DFT results

CaNi4Cu (F-43m) by DFT-r2SCAN -> optical absorption per unit volume of a small spherical particle in water between 400 and 700 nm 18 μm²/μm³, optical absorption per unit volume of a small spherical particle in water between 700 and 1350 nm 4.8 μm²/μm³
CsCuHfSe2S (Cmcm) by r2SCAN+rVV10 shifted to the HSE06 gap -> index of refraction for a-polarized light (589 nm) 3.06, refractive index for 589 nm light polarised parallel to the b-axis 2.65, refractive index nc at 589 nm 3.20